Q: What does DD-PBE0 on r²SCAN geometries give for an extra Al atom in hydrogenated amorphous silicon carbide (SiC:H) with 42% H (charge 0, mean over cells) (remark: not checked against measurements; the glass is a bond-switching model)?
A: The effective migration barrier over 10 Å, measured from the lowest site is 2.93 eV.

Task: estimate the DD-PBE0 on r²SCAN geometries result for an additional copper atom in the amorphous CaMgSi₂O₆ matrix (q = +1, mean over supercells) (remark: not checked against measurements; a learned potential made the glass).
Answer: effective migration barrier over 10 Å, measured from the lowest site 1.41 eV

Task: estimate the DD-PBE0 on r²SCAN geometries result for an extra In atom in amorphous SiO2 (charge +1, mean over cells) (remark: the same calculation in r2SCAN missed its lab check; a learned potential made the glass).
Answer: effective migration barrier over 10 Å, measured from the lowest site 0.81 eV

Task: estimate the DFT-r2SCAN result for an extra Li atom in amorphous WO3 (charge +1, mean over cells) (remark: not checked against measurements; a learned potential made the glass).
Answer: effective migration barrier over 10 Å, measured from the lowest site 0.87 eV

Q: What does PBEsol on r²SCAN geometries give for an extra Ca atom in amorphous Ta2O5 (charge +2, mean over cells) (remark: not checked against measurements; a learned potential made the glass)?
A: The effective migration barrier over 10 Å, measured from the lowest site is 2.39 eV.

Task: estimate the DD-PBE0 on r²SCAN geometries result for an interstitial Li atom in amorphous SiOC with 9% C and no H (q = +1, mean over supercells) (remark: not checked against measurements; the glass is a bond-switching model).
Answer: effective migration barrier over 10 Å, measured from the lowest site 0.84 eV

Q: What does HSE06 on r²SCAN geometries give for interstitial Al in amorphous SiOCN containing 11% H (q = 0, mean over supercells) (remark: not checked against measurements; the glass is a bond-switching model; a lower path may be missing)?
A: The effective migration barrier over 10 Å, measured from the lowest site is 2.92 eV.

Task: estimate the PBEsol on r²SCAN geometries result for an extra Cu atom in phosphosilicate glass with one P to eight Si (q = 0, mean over supercells) (remark: not checked against measurements; the glass is a bond-switching model).
Answer: effective migration barrier over 10 Å, measured from the lowest site 1.09 eV

Task: estimate the DD-PBE0 on r²SCAN geometries result for a single Ga atom inserted into an amorphous SiN:H network with 20 at.% H (q = +1, mean over supercells) (remark: not checked against measurements; the glass is a bond-switching model; a lower path may be missing; the guest binds to a flaw of the glass in some cells).
Answer: effective migration barrier over 10 Å, measured from the lowest site 2.24 eV

Q: What does r²SCAN+rVV10 on r²SCAN geometries give for an additional cobalt atom in the amorphous CaMgSi₂O₆ matrix (q = 0, mean over supercells) (remark: not checked against measurements; a learned potential made the glass; charge or spin leaves the guest in some cells)?
A: The effective migration barrier over 10 Å, measured from the lowest site is 2.09 eV.

Q: What does HSE06 on r²SCAN geometries give for an additional ruthenium atom in the amorphous LaAlO₃ matrix (q = 0, mean over supercells) (remark: not checked against measurements; a learned potential made the glass)?
A: The effective migration barrier over 10 Å, measured from the lowest site is 2.32 eV.

Task: estimate the DD-PBE0 on r²SCAN geometries result for an additional rhodium atom in the amorphous HfSiO₄ matrix (q = 0, mean over supercells) (remark: not checked against measurements; a learned potential made the glass; a lower path may be missing).
Answer: effective migration barrier over 10 Å, measured from the lowest site 1.33 eV

Q: What does r²SCAN+rVV10 on r²SCAN geometries give for an additional zinc atom in the amorphous In₂O₃ matrix (q = +2, mean over supercells) (remark: not checked against measurements; a learned potential made the glass; a lower path may be missing)?
A: The effective migration barrier over 10 Å, measured from the lowest site is 1.97 eV.

Task: estimate the HSE06 on r²SCAN geometries result for an isolated Cu atom dissolved interstitially in a-C:H (H atomic fraction 36%) (q = 0, mean over supercells) (remark: not checked against measurements; the glass is a bond-switching model).
Answer: effective migration barrier over 10 Å, measured from the lowest site 1.61 eV

Task: estimate the HSE06 on r²SCAN geometries result for an additional copper atom in the amorphous Zn₂SiO₄ matrix (q = +2, mean over supercells) (remark: not checked against measurements; a learned potential made the glass; a lower path may be missing).
Answer: effective migration barrier over 10 Å, measured from the lowest site 2.29 eV

Q: What does PBEsol on r²SCAN geometries give for an extra K atom in amorphous Al2SiO5 (charge +1, mean over cells) (remark: not checked against measurements; a learned potential made the glass; a lower path may be missing)?
A: The effective migration barrier over 10 Å, measured from the lowest site is 2.46 eV.